In$_4$AsSb$_3$ (R3m)
functional: r²SCAN
density: 5.570 g/cm³
mean distance to the nearest neighbour: 2.763 Å
lattice constant a: 4.560 Å
lattice constant c: 44.67 Å
mean distance from the As site to its 4 nearest neighbours: 2.720 Å

LiO (P4$_2$/mnm), uniaxial [100] strain of +0.8%
functional: r²SCAN
energy relative to the unstrained cell: -0.014 meV/atom
uniaxial stress, positive in tension: -0.059 GPa

RbTaF3 (Pm-3m), -2.25% biaxial strain in the (001) plane
functional: PET-OMAD-S (machine-learned potential)
volume: 15.0 Å³ per atom

MgNbPd$_6$ (P4/mmm)
functional: HSE
lowest optical phonon at the zone centre (negative if imaginary): 103.0 cm⁻¹

CsTlHfF$_6$ (P312)
functional: SCAN
volume: 22.8 Å³ per atom

low-pressure Mg$_3$BN$_3$, -1% (0001) biaxial strain
functional: GLLB-SC
computed band gap: 3.58 eV

SrLa (P4/nmm)
functional: GGA-PBEsol
resistivity times mean free path, ρλ (in the basal plane): 14.69 10⁻¹⁶ Ω m²
resistivity times mean free path, ρλ (along c): 63.15 10⁻¹⁶ Ω m²
Poisson's ratio (Hill average): 0.261
longitudinal speed of sound in a polycrystal: 2.699 km/s
transverse speed of sound in a polycrystal: 1.536 km/s
elastic Debye temperature: 146.3 K

LiHfPtTl (F$\bar{4}$3m)
functional: HSE
lowest optical phonon at the zone centre (negative if imaginary): 124.6 cm⁻¹